Computed values

SCAN run on KGaSnSe4 (space group I222) finished: unit-cell parameter a = 6.450 Å, lattice parameter b = 8.254 Å, c = 8.247 Å
HSE run on Na2ZnSn2S6 (space group #43) finished: computed E_gap = 2.89 eV; vs experiment: band gap = 2.71 eV (orthorhombic)
HSE06 with spin-orbit coupling run on TlInP2Se6 (space group #2), after r2SCAN+rVV10 structural relaxation finished: computed minimum direct band gap = 2.29 eV
GGA-PBE run on RbCoF3 (space group Pm-3m) finished: unit-cell parameter a = 4.175 Å; vs experiment: a = 4.127 Å (cubic perovskite)